AlSc$_3$YN$_5$ (space group Cm), ε$_{biax}$ = +1% in the (010) plane by PET-OMat-S+D3(BJ) (machine-learned potential) -> volume 11.6 Å³ per atom
CuAu-ordered Ga2SbAs (space group P-4m2), -0.5% biaxial strain in the (001) plane by RPBE+SOC -> volume 27.5 Å³ per atom
YAuOSe (space group R3m) by PBEsol -> volume 18.5 Å³ per atom
Co$_9$WTaTi (space group P3m1), +2.4% [0001] uniaxial strain by r2SCAN -> volume 11.5 Å³ per atom